Calculated properties

According to r2SCAN, LaKGeS4 (space group P2_1) has a mean atomic volume of 27.1 Å³ per atom.
According to r2SCAN, Ca4Ga3 intermetallic (space group P4/mmm) has a ρ of 3.14 g/cc, an energy relative to competing phases of 91 meV atom⁻¹, a cohesive energy (E_coh) of 2.79 eV per atom and a total DOS at the Fermi energy of 0.68 per eV per atom.
At the r2SCAN level, CsNaH2 (space group C2/c) shows a formation energy of -0.24 eV per atom.
According to r2SCAN+U+rVV10, Al2VO6H3 (space group Pnma) has a ρ of 3.66 g/cc and an energy relative to competing phases of 16 meV atom⁻¹.
At the r2SCAN+rVV10 level, RbBr2F (space group P4/mmm) shows a mean atomic volume of 28.8 Å³ per atom.
At the r2SCAN level, Li3Lu3C2Cl4 (space group P-3m1) shows a net magnetic moment μ of 0.00 Bohr magnetons per atom.
According to r2SCAN, ordered Rb0.5Na0.5Cu3S2 (space group Cm) has an electronic part of the relative permittivity at the r²SCAN level of 7.41.
According to r2SCAN+rVV10, Ca(OH)2·2H2O (space group Cm) has a formation energy of -1.48 eV per atom.